{"compound": "tetragonal AsZr₃ (110)", "space_group": "#86", "method": "DFT (r2SCAN)", "work function [eV]": 3.1}
{"compound": "tetragonal HN₅Zr₄ (110)", "space_group": "#79", "method": "DFT (r2SCAN)", "work function [eV]": 2.5}
{"compound": "LiCoH3", "space_group": "Pm-3m", "method": "DFT (r2SCAN)", "shear modulus [GPa]": 70, "Young's modulus [GPa]": 169}
{"compound": "tetragonal Hf₃Os₂Sb₂", "space_group": "#139", "method": "DFT (r2SCAN)", "bulk modulus [GPa]": 53}